compound & symmetry & theory & remark & E_f [eV atom⁻¹] & measured \\
\hline
Au3 K3 Sb2 & R-3m & RPBE & doubtful: it includes the strain energy of another functional's geometry & -0.49 & - \\
B1 La1 Ni2 & P6222 & GGA-PBE & - & -0.37 & - \\
Mo1 Sn2 Te6 & R-3 & DFT-LDA & - & -0.11 & - \\
Ga2 In1 N3 & P3m1 & PET-MAD-S 1.6+D3(BJ) (machine-learned potential) & - & -0.47 & - \\
W2MnSi & Fm-3m & MACE-MPA-0 (machine-learned potential) & not the ground state & 0.09 & - \\
Ga1 Mg10 Tl1 & C2 & revTPSS & doubtful: it includes the strain energy of another functional's geometry & -0.03 & - \\
Cd1 S1 Se2 Sn2 & P3m1 & DFT-LDA & - & -0.46 & - \\
La2CoFeO6 & Fm-3m & GGA-PBEsol & doubtful: it includes the strain energy of another functional's geometry & -2.43 & - \\
TiZrSe4 & P-3m1 & rev-vdW-DF2 & - & -1.24 & - \\
B5 N4 P1 & R3m & GGA-PBE & - & -0.71 & - \\
BaEuRu4Al6 & P6/mmm & MACE-MPA-0 (machine-learned potential) & doubtful: it relaxed to a cell whose proportions differ from the given one's by over 8% & -0.36 & - \\
Fe1 Ni2 & Cmcm & DFT-LDA & doubtful: it includes the strain energy of another functional's geometry & 0.01 & - \\
C4 Nb1 Si3 & P3m1 & optB88-vdW & - & -0.06 & - \\
Hf1 O6 Pb2 Zr1 & P4/mmm & GGA-PBE & doubtful: it includes the strain energy of another functional's geometry & -2.50 & - \\
SnSi5C6 & P3m1 & PET-MAD-S 1.6 (machine-learned potential) & - & -0.06 & - \\
Ga2 In2 S3 Se1 & P3m1 & revTPSS & doubtful: it includes the strain energy of another functional's geometry & -0.51 & - \\
Co2 Fe3 Pd1 & P4/mmm & GGA-PBE & - & -0.04 & - \\
Co3 Cu3 Sn2 & R-3m & PW91 & - & 0.19 & - \\
Co6 Fe1 Mn1 & P4/mmm & SevenNet-l3i5 (machine-learned potential) & - & 0.01 & - \\
La1 O6 Ru1 Sr2 & R-3 & vdW-DF & doubtful: it includes the strain energy of another functional's geometry & -2.66 & - \\
Al2 Au1 & I4/mcm & r²SCAN & doubtful: it includes the strain energy of another functional's geometry & -0.18 & Al2 Au1 (α): formation enthalpy = -126.4 kJ/mol \\
Bi3InGa2N6 & P3m1 & PET-OMAD-S (machine-learned potential) & - & 0.27 & - \\
Gd1 Mn1 Pb1 & P63/mmc & GGA-PBE & not the ground state & -0.07 & - \\
TaMnB4 & Pmmm & r²SCAN & doubtful: it includes the strain energy of another functional's geometry & -0.47 & - \\
C4 Ge2 Sn3 Zr3 & P3m1 & rev-vdW-DF2 & - & 0.20 & - \\
Fe2Co3Ag3 & P4mm & r²SCAN & - & 0.22 & - \\
Al1 As2 In2 N1 & P3m1 & WC & doubtful: it includes the strain energy of another functional's geometry & -0.05 & - \\
Mo6AgPt & Pm-3 & revPBE & - & 0.14 & - \\
B2 N1 Sb1 & R3m & GGA-PBE & - & 0.78 & - \\
C8 Si7 Zr1 & P3m1 & PET-OMAD-S (machine-learned potential) & - & -0.16 & - \\
C4 Si3 Sn1 & P-43m & r²SCAN & - & 0.01 & - \\
S1 Se1 Sn2 & Pmn21 & rVV10 & - & -0.54 & - \\